Task: estimate the HSE06 result for triclinic RbHg2GaF8 (P-1, No. 2).
Answer: computed bandgap 4.06 eV

Task: estimate the r²SCAN result for tetragonal LaNiPdSn2 (P4/nmm, No. 129).
Answer: computed bandgap 0.00 eV

Q: What does HSE06 give for triclinic C12H32Cl2CuN4O8 (P-1, No. 2)?
A: The computed bandgap is 3.45 eV.

Task: estimate the HSE06 result for trigonal Cs3PbCd2Br9 (P-3m1, No. 164).
Answer: computed bandgap 2.20 eV